Computed values

Fe9Se2S6 (I4/mmm) / SOGGA (remark: doubtful: it includes the strain energy of another functional's geometry) / enthalpy of mixing ΔH_mix from the Fm-3m end members Fe9Se8 and Fe9S8: -2.205 meV atom⁻¹